{"compound": "otherwise hydrogen-terminated Si(111) surface", "system": "band of the antisymmetric Si-Cl stretch of Cl bonded to Si (one mode per cell) at the reacting site after the step SiHCl3(g) → SiHCl2* + Cl* (at two neighbouring top atoms (bare Si and bare Si)), 1.2 nm² supercell", "method": "GGA-PBEsol", "remark": "not checked against measurements; the product may have lower forms; rough, from few k-points", "IR intensity per cell summed over both in-plane directions [km/mol]": 120}